Computed values

At the HISS level, the Mg-Sc-Cu-Sn compound MgScCuSn (F4̄3m) (remark: doubtful) shows an average DOS within approximately ±0.2 eV of the Fermi level of 0.337 states/eV per atom and a mean magnitude of the group velocity on the Fermi surface of 5.057 10⁵ m/s.
According to WC, ZrTi3Si4 (Cm) (+1% uniaxial strain along [100]) has an average DOS within approximately ±0.2 eV of the Fermi level of 0.375 states/eV per atom, a strain energy of 0.761 meV atom⁻¹ and a tension-positive uniaxial stress of 1.588 GPa.
At the hybrid DFT (HSE06) level, the Ta-V-Mo-Ga compound Ta₂VMoGa₂ (P4̄m2) shows an average DOS within approximately ±0.2 eV of the Fermi level of 0.264 states/eV per atom.
At the DFT (LDA) level, Mo2TiSe6 (C2/m) (on the lattice of Zr2TiSe6) shows an average DOS within approximately ±0.2 eV of the Fermi level of 0.547 states/eV per atom.
At the vdW-DF3-opt2 level, ZnNiSb2 (P-3m1) (on the lattice of AuNiSb2) shows an average DOS within approximately ±0.2 eV of the Fermi level of 0.429 states/eV per atom and a mean magnitude of the group velocity on the Fermi surface of 6.266 10⁵ m/s.
According to DFT (PBEsol), Mg3Cu3In (R-3m) (remark: doubtful) has an average DOS within approximately ±0.2 eV of the Fermi level of 0.327 states/eV per atom.
According to DFT (r2SCAN), the Co-Sn compound CoSn₂ (I4/mcm) has an average DOS within approximately ±0.2 eV of the Fermi level of 0.447 states/eV per atom.
At the hybrid DFT (HSE06) level, the Hf-Ag-Pt-Pd compound HfAgPtPd (Pmmm) shows an average DOS within approximately ±0.2 eV of the Fermi level of 0.652 states/eV per atom and a mean magnitude of the group velocity on the Fermi surface of 4.045 10⁵ m/s.
At the AM05 level, the Ti-Nb-Sn compound Ti₂NbSn (Cmcm) shows an average DOS within approximately ±0.2 eV of the Fermi level of 0.913 states/eV per atom.
According to HSE12s, the Sc-Rh-Pt-In compound ScRhPtIn (I4̄m2) has an average DOS within approximately ±0.2 eV of the Fermi level of 0.226 states/eV per atom and a mean magnitude of the group velocity on the Fermi surface of 9.006 10⁵ m/s.
According to hybrid DFT (HSE06), the Mn-Rh compound MnRh (Pm3̄m) (+1.6% biaxial strain in the (110) plane) has an average DOS within approximately ±0.2 eV of the Fermi level of 0.430 states/eV per atom, a spin polarization near the Fermi level of -2.96 %, a largest on-site spin moment of 4.324 μ_B, a strain energy of 6.421 meV atom⁻¹ and a mean in-plane stress σ_∥ (positive = tensile) of 4.188 GPa. When unstrained MnRh (tetragonal CuAu (L1_0) type, P4/mmm) is measured, the ordered moment is 2.3 μB (for Mn, 77 K, neutron diffraction).
According to DFT (r2SCAN), the V-Ni compound V₂Ni (Fmmm) (+2% biaxial strain in the (010) plane, other dimensions held) has an average DOS within approximately ±0.2 eV of the Fermi level of 1.033 states/eV per atom, a mean magnitude of the group velocity on the Fermi surface of 3.290 10⁵ m/s, a strain energy of 13.83 meV atom⁻¹ and a mean in-plane stress σ_∥ (positive = tensile) of 8.520 GPa.
At the r²SCAN+rVV10 level, Y2LuInO (P4/mmm) (at 15 GPa) shows an average DOS within approximately ±0.2 eV of the Fermi level of 0.468 states/eV per atom.
At the DFT (r2SCAN) level, CSi₃Sn₄ (P3m1) shows an average DOS within approximately ±0.2 eV of the Fermi level of 0.085 states/eV per atom.
According to SCAN, the Sr-Ag-Ga compound Sr₂AgGa₃ (Pmm2) has an average DOS within approximately ±0.2 eV of the Fermi level of 0.547 states/eV per atom.
According to TM, the Hf-Mo-Pt compound Hf₂MoPt (Fm3̄m) has an average DOS within approximately ±0.2 eV of the Fermi level of 0.334 states/eV per atom and a mean magnitude of the group velocity on the Fermi surface of 4.428 10⁵ m/s.